{"formula": "InAlP2 (P-4m2) with Zn on 6.25% of the Al sites (6.8×10²⁰ cm⁻³)", "case": "ordered alloy, periodic array of neutral dopants, at the undoped r2SCAN lattice", "xc": "DFT-r2SCAN", "remark": "not checked against measurements", "SOC-induced change in E_VBM − EF (undoped host, rigid-band approximation, same hole concentration) [eV]": 0.025}
{"formula": "diamond (Fd-3m) with B on 3.12% of the C sites (5.5×10²¹ cm⁻³)", "case": "periodic array of neutral dopants, at the undoped r2SCAN lattice", "xc": "DFT-r2SCAN", "remark": "not checked against measurements", "SOC-induced change in E_VBM − EF (undoped host, rigid-band approximation, same hole concentration) [eV]": 0.004}
{"formula": "WSe2 (2H polytype, P63/mmc) containing 6.7×10²⁰ Hf atoms per cm³ on 4.17% of its W lattice sites", "case": "bulk layered structure, superlattice of neutral dopant atoms, dopant-free r2SCAN+rVV10 cell parameters", "xc": "r2SCAN on r2SCAN+rVV10 geometries", "remark": "not checked against measurements", "SOC-induced change in E_VBM − EF (undoped host, rigid-band approximation, same hole concentration) [eV]": -0.048}
{"formula": "Ge (Fd-3m) doped with 0.781 at.% substitutional V (3.4×10²⁰ cm⁻³)", "case": "periodic array of neutral dopants, at the undoped r2SCAN lattice, conduction band edge taken at L", "xc": "DFT-r2SCAN", "remark": "not checked against measurements", "SOC-induced change in E_VBM − EF (undoped host, rigid-band approximation, same hole concentration) [eV]": 0.088}